Computed values

SmBiTe (space group P4/nmm, #129); r²SCAN+rVV10; formation energy per atom -1.3 eV/atom
NpVB4 (space group Cmmm, #65), nonmagnetic calculation; r²SCAN; formation energy per atom -0.5 eV/atom